HSE06 ΔSCF on r2SCAN+rVV10 geometries run on clean monoclinic HfO2(-111) slab, surface Hf atom (bonded to 6 O, and to Br of the adsorbate; 1.3 Å below the adsorbate-free surface's top heavy atom; one of 2 alike) beside reacted Br2 (split into Br (on Hf) and Br (on O)), adsorption density 0.76 nm⁻² (remark: its lab check passed, but had no case like this; its calibration, in a metal, may not carry over; other products may be lower; less sure for a transition metal in a compound) finished: core-level Hf 4f7/2 binding energy (from the vacuum level of the adsorbate-free surface, calibrated to one measured line) = 21.65 eV